With r²SCAN+U+rVV10, we obtain for InVF<sub>2</sub> in R-3m a plasma energy of 5.92 eV, a square root of the mean-square Fermi velocity of 12.2 ×10⁵ m/s, a ρλ of 18.9 ×10⁻¹⁶ Ω m², an ω<sub>p</sub>,min of 0.46 eV, a largest principal plasma frequency of 7.24 eV and a best-axis ρλ of 12.7 ×10⁻¹⁶ Ω m².
With r²SCAN+U+rVV10, we obtain for CsAgFe<sub>2</sub>I<sub>8</sub> in P-3 a V/N of 38.9 Å³/atom.
Calculations on Tl<sub>4</sub>Nb<sub>2</sub>S<sub>11</sub> in P-1 with r²SCAN+rVV10 yield an elastic stiffness C45 of 0.1 GPa, an elastic stiffness C46 of 0.2 GPa and an elastic stiffness C56 of 0.5 GPa.
Calculations on monazite-type calcium sulfate with r2SCAN yield a mean Ca Bader volume of 11.8 Å3, a mean S Bader volume of 3.4 Å3 and a mean O Bader volume of 14.0 Å3.